Computed values

We ran a mean-field microkinetic model on r2SCAN+rVV10//rev-vdW-DF2 (worse than guessing on published processes) on thermal ALD of CuAl2 on Al/Cu-terminated θ-CuAl2(101) from Cu(dmap)2, then Al(CH3)3 (doses: 10 Pa for 2 s then 100 Pa for 10 s, with 5 s purges, dmap: 1-dimethylamino-2-propoxide) (remark: this model missed its lab check; the precursor already loosens a ligand as it lands; the model has no sink for the precursor's carbon, so any that stays limits growth; saturation is unsure, as dense layers rebuild the surface; no growth of CuAl2, with solid C favoured; that may be false, as this functional puts deposition too far uphill; not yet steady) and found that its net GPC (Al, 100 °C) is 0.00 atoms/nm² and its net GPC (Cu, 100 °C) is 0.039 atoms/nm².
We ran a mean-field microkinetic model on optB88-vdW//rev-vdW-DF2 (worse than guessing on published processes) on thermal AB-cycle ALD of Ni2Al3 (A = Ni(CO)4, B = Al(C2H5)3) on Al-terminated Ni2Al3(10-11) (doses: 10 Pa for 2 s then 100 Pa for 10 s, with 5 s purges) (remark: this model missed its lab check; growth from the precursor alone may be false; the model has no sink for the precursor's carbon, so any that stays limits growth; unlimited, CVD-like growth from an endless supply of gas, off the film's composition, with solid C favoured; the amount may depend on the film's assumed reach; not yet steady) and found that its net GPC (Al, 400 °C) is 2700 atoms/nm² and its net GPC (Ni, 400 °C) is 3800 atoms/nm².
When thermal ALD of CuAl on Al/Cu-terminated η2-CuAl(001) (axes b < c < a) from Cu(P(CH3)3)Cp, then AlI3, then H2 (doses: 10 Pa for 2 s then 100 Pa for 10 s then 100 Pa for 10 s, with 5 s purges) is calculated with a mean-field microkinetic model on RPBE//rev-vdW-DF2 (worse than guessing on published processes) (remark: this model missed its lab check; the precursor already loosens a ligand as it lands; the model has no sink for the precursor's carbon, so any that stays limits growth; etching; that may be false, as this functional puts deposition too far uphill; the amount may depend on the film's assumed reach; etching may be this functional's error), the net GPC (Al, 400 °C) is -6.1 atoms/nm² and the net GPC (Cu, 400 °C) is -6.1 atoms/nm².
We ran a mean-field microkinetic model on r2SCAN+rVV10//rev-vdW-DF2 (worse than guessing on published processes) on thermal ALD of RuAl on Al-terminated RuAl(100) from RuH2(PF3)4, then Al(CH3CH(CH2)CH3)3 (doses: 10 Pa for 2 s then 100 Pa for 10 s, with 5 s purges) (remark: this model missed its lab check; growth from the precursor alone may be false; no growth of RuAl, with solid AlP favoured; that may be false, as this functional puts deposition too far uphill; the co-reactant alone keeps depositing its own metal) and found that its net GPC (Al, 100 °C) is 0.0056 atoms/nm² and its net GPC (Al, 200 °C) is 0.17 atoms/nm².